| crystal | system | functional | remark | monolayer thickness (from the uncoated surface's top atom to the molecules', not counting H) [Å] |
|---|---|---|---|---|
| Ti(0001) (clean surface) | ordered monolayer of the carboxylic acid C11H5F17O2 (R-COOH → RCOO* + ½ H2, R = 1H,1H,2H,2H-perfluorodecyl), coverage 3.37 molecules nm⁻², 1 per surface cell | rev-vdW-DF2 | this kind of calculation missed its lab check; r2SCAN+rVV10's magnetism here may be an artefact; a carboxylate has bent over, and binds through its carbon too; without spin, though the layer may be magnetic | 13.7 |
| Ni(111) (clean surface) | ordered monolayer of the alkyne C8H6 (R-C≡CH → RCC* + ½ H2, R = phenyl), coverage 3.85 molecules nm⁻², 2 per surface cell | rev-vdW-DF2 | this kind of calculation missed its lab check | 5.5 |
| bare Co(0001) | ordered monolayer of the alcohol C18H38O (R-OH → RO* + ½ H2, R = octadecyl), 3.81 molecules per nm², 1 per cell | rev-vdW-DF2 | this kind of calculation missed its lab check | 17.3 |
| bare (0001) surface of α-Al2O3 | ordered monolayer of the thiol C7H8S (R-SH → RS* + H*, R = benzyl, H* on a surface anion), coverage 5.11 molecules nm⁻², 2 per surface cell | rev-vdW-DF2 | this kind of calculation missed its lab check | 7.8 |
| Pt(111) (clean surface) | ordered monolayer of the amine C8H19N (R-NH2 → RNH2*, R = octyl), coverage 3.75 molecules nm⁻², 1 per surface cell | rev-vdW-DF2 | this kind of calculation missed its lab check | 8.7 |
| Nb(110) (clean surface) | ordered monolayer of the thiol C8H18S (R-SH → RS* + ½ H2, R = octyl), coverage 3.72 molecules nm⁻², 2 per surface cell | rev-vdW-DF2 | this kind of calculation missed its lab check | 9.3 |
| pristine (110) surface of rutile GeO2 | ordered monolayer of the phosphonic acid C12H27O3P (R-PO(OH)2 → RPO3H* + H*, R = dodecyl, H* on a surface anion), coverage 2.8 molecules nm⁻², 1 per surface cell | rev-vdW-DF2 | this kind of calculation missed its lab check; sensitive to the slab's thickness | 9.6 |
| bare RuO2(110) | ordered monolayer of the carboxylic acid C7H6O2 (R-COOH → RCOO* + H*, R = phenyl, H* on a surface anion), 2.55 molecules per nm², 1 per cell | rev-vdW-DF2 | this kind of calculation missed its lab check; r2SCAN+rVV10's magnetism here may be an artefact; without spin, though the layer may be magnetic | 5.5 |